Compound  Symmetry  experiment  Functional  Shear modulus [GPa]  Young's modulus E [GPa]
Rb2Si2O5  C2/c  Rb2Si2O5 (amorphous): shear modulus 13.9 GPa  r²SCAN  14  36
AlGaO3  I-4m2  -  r²SCAN  65  177
Gd2FeOsB4  P21/m  -  r²SCAN  115  280
Cu2O5Y2  Pna21  -  r²SCAN+U  54  143
O3Rb2Sn2  R-3m  -  r²SCAN+rVV10  24  59
Ca2Li3N2  R-3m  -  r²SCAN  16  43
Al4ZrCN4  R3m  -  r²SCAN  132  327
C3SiTi4  R-3m  -  r²SCAN  162  385
O6Se2Zr  P21  -  r²SCAN+rVV10  25.2  59.9
Se3Tl2Zr  P21/m  -  r²SCAN  16  40
HgTe2Zn  Pna21  -  r²SCAN  18  49
GaN4Zr6  Cmcm  -  r²SCAN  106  269
AsSnTe3  P21/m  -  r²SCAN  10  26
BaSr3Mn4O12  R-3m  -  r²SCAN+U  126  307
MgN4Ti3  R-3m  -  r²SCAN  184  443
CoNiPt  Imm2  -  r²SCAN  93  246
GePd7  Fm-3m  -  r²SCAN  40  112
CoGe  Pnma  -  r²SCAN  99  244
güggenite (Cu2MgO3)  -  -  r²SCAN+U+rVV10  73  182
Ba4Cl6Fe4O16PbSn2Sr4  P-4m2  -  r²SCAN+U  20  54
CaF2-type CoSi2  -  Young's modulus 160 GPa  r²SCAN  80  212
K2NaS4Sb  I-42m  -  r²SCAN+rVV10  9.2  24.3
CrB-type NiZr  -  -  PBEsol  38  106
H4Lu2O2Sr  I4/mmm  -  r²SCAN  39  101
Be2MgP2  P-3m1  -  r²SCAN+rVV10  65  159
Se8S  P1  -  r²SCAN  7  18
Cs2SnTe6Zn3  C2/c  -  r²SCAN+rVV10  9  25
CdO2P2Th2  P-4m2  -  r²SCAN  62  156
senarmontite (O3Sb2)  -  -  r²SCAN+rVV10  18  44
Ba2InO6V  P4mm  -  r²SCAN+rVV10  79  199
AlHfInSi4Y3  Pm  -  r²SCAN  53  134
Cu14ZnSi4  I-42d  -  r²SCAN  63  168